Computed values

| crystal | case | theory | remark | solution energy at the most stable site (relative to the free gas, negative if bound, median of 5 cells) [eV] |
|---|---|---|---|---|
| Ta3N5 with an amorphous structure | one H2 molecule | PBE0-D3(BJ) on r2SCAN+rVV10 geometries | not checked against measurements; a learned potential made the glass; for the intact gas, which may also react with the glass | 0.09 |